compound & space group & case & functional & remark & result \\
\hline
beta-silicon nitride & - & complex formed by substitutional Ti on the Si site and Si on the N site (Ti_Si–Si_N), ground-state configuration in each charge state & HSE & not checked against measurements & change in formation energy at a hydrostatic volume change of -1.5% (charge +1, Fermi level at the valence band top) 427 meV; change in formation energy at a hydrostatic volume change of +1.5% (charge +1, Fermi level at the valence band top) -429 meV; change in formation energy at +2% biaxial strain in the (001) plane (charge +1, Fermi level at the valence band top) -1282 meV; change in formation energy at -1% strain under uniaxial stress along [100] in the most favourable orientation (charge +1, Fermi level at the valence band top) 74 meV; change in formation energy at +1% strain under uniaxial stress along [100] in the most favourable orientation (charge +1, Fermi level at the valence band top) -310 meV \\
monoclinic gallium oxide & - & complex formed by substitutional Fe on the Ga site and substitutional Ca on the Ga site (Fe_Ga–Ca_Ga), ground-state configuration in each charge state & HSE & the supercell may bias an open shell's anisotropy; not checked against measurements & change in formation energy at a hydrostatic volume change of -1.5% (charge +1, Fermi level at the valence band top) 140 meV; change in formation energy at a hydrostatic volume change of +1.5% (charge +1, Fermi level at the valence band top) -144 meV; change in formation energy at -2% biaxial strain in the (001) plane (charge +1, Fermi level at the valence band top) 311 meV; change in formation energy at +2% biaxial strain in the (001) plane (charge +1, Fermi level at the valence band top) -264 meV; change in formation energy at -1% strain under uniaxial stress along [100] (charge +1, Fermi level at the valence band top) 24 meV; change in formation energy at +1% strain under uniaxial stress along [100] (charge +1, Fermi level at the valence band top) -24 meV \\
α-Al2O3 & R-3c & Ca on Al's site next to Y on Al's site, in its lowest form at each charge & HSE & not checked against measurements & change in formation energy at a hydrostatic volume change of -1.5% (charge -1, Fermi level at the valence band top) 606 meV; change in formation energy at a hydrostatic volume change of +1.5% (charge -1, Fermi level at the valence band top) -596 meV; change in formation energy at -2% biaxial strain in the (001) plane (charge -1, Fermi level at the valence band top) 1603 meV; change in formation energy at +2% biaxial strain in the (001) plane (charge -1, Fermi level at the valence band top) -1747 meV; change in formation energy at -1% strain under uniaxial stress along [100] in the most favourable orientation (charge -1, Fermi level at the valence band top) 254 meV; change in formation energy at +1% strain under uniaxial stress along [100] in the most favourable orientation (charge -1, Fermi level at the valence band top) -331 meV \\
4H-silicon carbide & #186 & complex formed by a N interstitial defect and substitutional P on the Si site (N_i–P_Si), ground-state configuration in each charge state & HSE & not checked against measurements & change in formation energy at a hydrostatic volume change of -1.5% (charge 0) 175 meV; change in formation energy at a hydrostatic volume change of +1.5% (charge 0) -170 meV; change in formation energy at -2% biaxial strain in the (001) plane (charge 0) 676 meV; change in formation energy at +2% biaxial strain in the (001) plane (charge 0) -664 meV; change in formation energy at -1% strain under uniaxial stress along [100] in the most favourable orientation (charge 0) -38 meV; change in formation energy at +1% strain under uniaxial stress along [100] in the most favourable orientation (charge 0) -217 meV \\
diamond-cubic germanium & #227 & substitutional Ni impurity (Ni_Ge), ground-state configuration in each charge state & HSE & the spin is unsure & change in formation energy at a hydrostatic volume change of -1.5% (charge 0) -48 meV; change in formation energy at a hydrostatic volume change of +1.5% (charge 0) 43 meV; change in formation energy at -1% strain under uniaxial stress along [110] in the most favourable orientation (charge 0) -86 meV; change in formation energy at +1% strain under uniaxial stress along [110] in the most favourable orientation (charge 0) -6 meV \\
monoclinic hafnium oxide & - & complex formed by substitutional S on the O site and substitutional N on the O site (S_O–N_O), ground-state configuration in each charge state & HSE & not checked against measurements & change in formation energy at a hydrostatic volume change of -1.5% (charge +1, Fermi level at the valence band top) 129 meV; change in formation energy at a hydrostatic volume change of +1.5% (charge +1, Fermi level at the valence band top) -144 meV; change in formation energy at -2% biaxial strain in the (001) plane (charge +1, Fermi level at the valence band top) 479 meV; change in formation energy at +2% biaxial strain in the (001) plane (charge +1, Fermi level at the valence band top) -484 meV; change in formation energy at -1% strain under uniaxial stress along [100] (charge +1, Fermi level at the valence band top) 31 meV; change in formation energy at +1% strain under uniaxial stress along [100] (charge +1, Fermi level at the valence band top) -34 meV \\
wurtzite gallium nitride & - & complex formed by substitutional Sn on the Ga site and substitutional Cd on the Ga site (Sn_Ga–Cd_Ga), ground-state configuration in each charge state & HSE & not checked against measurements & change in formation energy at a hydrostatic volume change of -1.5% (charge 0) 278 meV; change in formation energy at a hydrostatic volume change of +1.5% (charge 0) -269 meV; change in formation energy at -2% biaxial strain in the (001) plane (charge 0) 579 meV; change in formation energy at +2% biaxial strain in the (001) plane (charge 0) -566 meV; change in formation energy at -1% strain under uniaxial stress along [100] in the most favourable orientation (charge 0) 95 meV; change in formation energy at +1% strain under uniaxial stress along [100] in the most favourable orientation (charge 0) -102 meV \\
baddeleyite (zirconia) & - & complex formed by substitutional Si on the Zr site and substitutional Ge on the Zr site (Si_Zr–Ge_Zr), ground-state configuration in each charge state & HSE & the supercell may bias an open shell's anisotropy; not checked against measurements & change in formation energy at a hydrostatic volume change of -1.5% (charge +1, Fermi level at the valence band top) -57 meV; change in formation energy at a hydrostatic volume change of +1.5% (charge +1, Fermi level at the valence band top) 25 meV; change in formation energy at +2% biaxial strain in the (001) plane (charge +1, Fermi level at the valence band top) 171 meV; change in formation energy at -1% strain under uniaxial stress along [100] (charge +1, Fermi level at the valence band top) -34 meV; change in formation energy at +1% strain under uniaxial stress along [100] (charge +1, Fermi level at the valence band top) 20 meV \\
periclase (magnesium oxide) & - & complex formed by a vacant O site and substitutional Ga on the Mg site (Va_O–Ga_Mg), ground-state configuration in each charge state & HSE & not checked against measurements & change in formation energy at a hydrostatic volume change of -1.5% (charge +1, Fermi level at the valence band top) 17 meV; change in formation energy at a hydrostatic volume change of +1.5% (charge +1, Fermi level at the valence band top) -21 meV; change in formation energy at -2% biaxial strain in the (001) plane in the most favourable orientation (charge +1, Fermi level at the valence band top) 26 meV; change in formation energy at +2% biaxial strain in the (001) plane in the most favourable orientation (charge +1, Fermi level at the valence band top) -110 meV; change in formation energy at -1% strain under uniaxial stress along [110] in the most favourable orientation (charge +1, Fermi level at the valence band top) 29 meV; change in formation energy at +1% strain under uniaxial stress along [110] in the most favourable orientation (charge +1, Fermi level at the valence band top) 16 meV \\
zincblende boron arsenide & - & complex formed by a vacant B site and As on the B site (Va_B–As_B), ground-state configuration in each charge state & HSE & not checked against measurements & change in formation energy at a hydrostatic volume change of -1.5% (charge 0) 171 meV; change in formation energy at a hydrostatic volume change of +1.5% (charge 0) -175 meV; change in formation energy at -2% biaxial strain in the (001) plane in the most favourable orientation (charge 0) 180 meV; change in formation energy at +2% biaxial strain in the (001) plane in the most favourable orientation (charge 0) -478 meV; change in formation energy at -1% strain under uniaxial stress along [110] in the most favourable orientation (charge 0) 8 meV; change in formation energy at +1% strain under uniaxial stress along [110] in the most favourable orientation (charge 0) -137 meV \\
zircon (ZrSiO4) & - & complex formed by substitutional P on the Si site and substitutional F on the O site (P_Si–F_O), ground-state configuration in each charge state & HSE & not checked against measurements & change in formation energy at a hydrostatic volume change of -1.5% (charge 0) 45 meV; change in formation energy at a hydrostatic volume change of +1.5% (charge 0) -52 meV; change in formation energy at -2% biaxial strain in the (001) plane (charge 0) -29 meV; change in formation energy at +2% biaxial strain in the (001) plane (charge 0) 8 meV; change in formation energy at -1% strain under uniaxial stress along [100] in the most favourable orientation (charge 0) -19 meV; change in formation energy at +1% strain under uniaxial stress along [100] in the most favourable orientation (charge 0) -15 meV \\
diamond cubic silicon & #227 & complex formed by a substitutional Te impurity and a substitutional Al impurity (Te_Si–Al_Si), ground-state configuration in each charge state & HSE & - & change in formation energy at a hydrostatic volume change of -1.5% (charge +1, Fermi level at the valence band top) 162 meV; change in formation energy at a hydrostatic volume change of +1.5% (charge +1, Fermi level at the valence band top) -158 meV; change in formation energy at -2% biaxial strain in the (001) plane in the most favourable orientation (charge +1, Fermi level at the valence band top) 357 meV; change in formation energy at +2% biaxial strain in the (001) plane in the most favourable orientation (charge +1, Fermi level at the valence band top) -106 meV; change in formation energy at -1% strain under uniaxial stress along [110] in the most favourable orientation (charge +1, Fermi level at the valence band top) 130 meV; change in formation energy at +1% strain under uniaxial stress along [110] in the most favourable orientation (charge +1, Fermi level at the valence band top) -30 meV \\
zinc-blende GaAs & F-43m & Te on As's site next to a vacancy of Ga, in its lowest form at each charge & HSE & - & change in formation energy at a hydrostatic volume change of -1.5% (charge -1, Fermi level at the valence band top) -34 meV; change in formation energy at a hydrostatic volume change of +1.5% (charge -1, Fermi level at the valence band top) 17 meV; change in formation energy at +2% biaxial strain in the (001) plane in the most favourable orientation (charge -1, Fermi level at the valence band top) -158 meV; change in formation energy at -1% strain under uniaxial stress along [110] in the most favourable orientation (charge -1, Fermi level at the valence band top) -98 meV; change in formation energy at +1% strain under uniaxial stress along [110] in the most favourable orientation (charge -1, Fermi level at the valence band top) -52 meV \\
bixbyite indium oxide & - & complex formed by substitutional Zr on the In site and substitutional Zn on the In site (Zr_In–Zn_In), ground-state configuration in each charge state & HSE & the pair may not be bound; the supercell may bias an open shell's anisotropy; not checked against measurements & change in formation energy at a hydrostatic volume change of -1.5% (charge +2, Fermi level at the valence band top) -22 meV; change in formation energy at a hydrostatic volume change of +1.5% (charge +2, Fermi level at the valence band top) 15 meV; change in formation energy at -2% biaxial strain in the (001) plane in the most favourable orientation (charge +2, Fermi level at the valence band top) -183 meV; change in formation energy at +2% biaxial strain in the (001) plane in the most favourable orientation (charge +2, Fermi level at the valence band top) -11 meV; change in formation energy at -1% strain under uniaxial stress along [110] in the most favourable orientation (charge +2, Fermi level at the valence band top) -33 meV; change in formation energy at +1% strain under uniaxial stress along [110] in the most favourable orientation (charge +2, Fermi level at the valence band top) -3 meV \\
HZO & #7 & complex formed by substitutional N on the O site and substitutional La on the Zr site (N_O–La_Zr), alloy with ordered site occupancies, energetically preferred defect structure taken separately for each charge & HSE & the supercell may bias an open shell's anisotropy; a charge isn't stable at this strain; not checked against measurements & change in formation energy at a hydrostatic volume change of -1.5% (charge +1, Fermi level at the valence band top) 357 meV; change in formation energy at -1% strain under uniaxial stress along [100] (charge +1, Fermi level at the valence band top) 135 meV \\
cubic yttrium oxide & #206 & complex formed by substitutional Hf on the Y site and substitutional F on the O site (Hf_Y–F_O), ground-state configuration in each charge state & HSE & not checked against measurements & change in formation energy at a hydrostatic volume change of -1.5% (charge 0) -33 meV; change in formation energy at a hydrostatic volume change of +1.5% (charge 0) 30 meV; change in formation energy at -2% biaxial strain in the (001) plane in the most favourable orientation (charge 0) -54 meV; change in formation energy at +2% biaxial strain in the (001) plane in the most favourable orientation (charge 0) 7 meV; change in formation energy at -1% strain under uniaxial stress along [110] in the most favourable orientation (charge 0) -32 meV; change in formation energy at +1% strain under uniaxial stress along [110] in the most favourable orientation (charge 0) -7 meV \\
argutite (germanium dioxide) & - & complex formed by substitutional Al on the Ge site and substitutional Al on the Ge site (Al_Ge–Al_Ge), ground-state configuration in each charge state & HSE & the pair may not be bound; not checked against measurements & change in formation energy at a hydrostatic volume change of -1.5% (charge -2, Fermi level at the valence band top) 16 meV; change in formation energy at a hydrostatic volume change of +1.5% (charge -2, Fermi level at the valence band top) -20 meV; change in formation energy at -2% biaxial strain in the (001) plane (charge -2, Fermi level at the valence band top) 73 meV; change in formation energy at +2% biaxial strain in the (001) plane (charge -2, Fermi level at the valence band top) -53 meV; change in formation energy at -1% strain under uniaxial stress along [100] (charge -2, Fermi level at the valence band top) 22 meV; change in formation energy at +1% strain under uniaxial stress along [100] (charge -2, Fermi level at the valence band top) 4 meV \\